First-principles data

Q: What does rev-vdW-DF2 give for the band of the bend of OH bonded to Hf and Si (one mode per cell) at the reacting site after the step O-H* + HfCl4 → O-HfCl3* + HCl on α-quartz SiO₂(0001) with 9.7 geminal silanols per nm² (cell area 1.4 nm²) (remark: such values missed their lab check in r2SCAN+rVV10; the product may have lower forms)?
A: The harmonic vibrational frequency is 1170 cm-1.